LDA gives a 5-layer stack of BN in Ab Ca Bc Cb Bc stacking (stacking listed bottom to top, anions in uppercase) (remark: not checked against measurements) a lattice constant (fixed at the lone layer's) of 2.489 Å, an electrostatic potential step (vacuum above minus below) of -298.7 mV and an out-of-plane 2D polarization (positive upward) of -2.645 pC/m.